{"compound": "amorphous InGaZnO4 cooled from the melt at 3 K/ps", "system": "In atom (neighbours O at 2.05, 2.13, 2.14, 2.17 and 2.41 Å; nearest metal Ga at 3.05 Å; 3.35 Å from the defect) at interstitial H (charge 0; as H on metal; nearest metals Zn at 1.8 Å, Ga at 2.7 Å, Zn at 2.8 Å, Ga at 3.1 Å and Ga at 3.2 Å)", "method": "HSE06 on r²SCAN geometries", "remark": "a learned potential made the glass; this method's Ga and In couplings were 30 to 70% too small in two measured radicals; the isotropic part lacks core polarization; this form is never the stable one in HSE06", "¹¹⁵In isotropic hyperfine coupling constant [MHz]": -16.3, "¹¹⁵In hyperfine interaction along the principal axis of weakest coupling [MHz]": -15.9, "¹¹⁵In hyperfine interaction along the principal axis of second-strongest coupling [MHz]": -16.3, "strongest principal hyperfine coupling to the indium-115 nucleus [MHz]": -16.7}